DFT results

Compound & Space group & observed & Theory & Remark & Result \\
\hline
tetragonal BaRh$_{6}$As$_{4}$ & I4/mmm & - & the RPA on formation and cohesion (on PBEsol's orbitals) & from grey As & compound formation energy from RPA total energies -0.63 eV per atom \\
CdSe & Fm-3m & CdSe (P63mc): cohesive energy = 108.8 kcal/mol, or 2.359 eV per atom (atomization energy per formula unit); CdSe (cadmoselite, P63mc): density = 5.6738 g/cm³ (X-ray density) & r²SCAN & - & volumetric mass density 6.92 g cm⁻³; energy above the lowest-energy combination of other phases 104 meV atom⁻¹; atomisation energy per atom 2.46 eV per atom; DOS at the Fermi level 0.04 per eV per atom \\
rhombohedral La$_{3}$Pt$_{3}$PbBi$_{3}$ & R3c & - & r²SCAN & - & magnetic moment 0.00 μ_B/atom \\
Sb4Se3SI4 & Pm & - & optB86b-vdW & - & formation energy -0.33 eV per atom \\
Pr4Al3Si5 & Pmm2 & - & r²SCAN & - & elastic shear modulus 55 GPa; tensile modulus 137 GPa \\
monoclinic Al$_{2}$Si$_{5}$O$_{13}$ & C2 & - & r2SCAN+D4 & - & atomic volume 13.1 Å³ per atom \\
TlEuCu2O4 & P2/m & - & r²SCAN & - & magnetic moment 0.75 μ_B/atom \\
tetragonal La$_{2}$MgPd$_{2}$ & P4/mbm & - & r²SCAN & - & atomic volume 25.1 Å³ per atom \\
orthorhombic RuSeS & Pmn2$_{1}$ & - & r²SCAN & - & volumetric mass density 6.96 g cm⁻³; energy above the lowest-energy combination of other phases 44 meV atom⁻¹; atomisation energy per atom 4.50 eV per atom \\
orthorhombic FeNi$_{3}$B$_{2}$ & Fmm2 & - & r²SCAN & - & theoretical band gap E$_{g}$ 0.00 eV \\
trigonal Ti$_{2}$Cl & P$\bar{3}$m1 & - & rev-vdW-DF2 & - & formation energy -0.78 eV per atom \\
hexagonal TlScS$_{2}$ & P6$_{3}$/mmc & - & r²SCAN & - & volumetric mass density 5.54 g cm⁻³; energy above the lowest-energy combination of other phases 29 meV atom⁻¹; atomisation energy per atom 4.57 eV per atom \\
hexagonal TmIr$_{3}$B$_{2}$ & P6/mmm & - & GGA-PBE & - & formation energy -0.68 eV per atom \\
UNiAs2 & P4/nmm & - & r²SCAN & - & theoretical band gap E$_{g}$ 0.00 eV \\
monoclinic USb$_{2}$O$_{6}$ & C2/m & - & GGA-PBE & - & magnetic moment 0.00 μ_B/atom \\
tetragonal ErFe2Si2 & I4/mmm, #139 & - & GGA-PBE & 4f moments left out & maximum local magnetic moment 0.45 μ_B; magnetic polarization J 0.00 T; abs((N_↑ − N_↓)/(N_↑ + N_↓)) at E$_{F}$ 0.0 %; energetic preference for ferromagnetism over the lowest-lying alternative ordering -1 meV per magnetic atom \\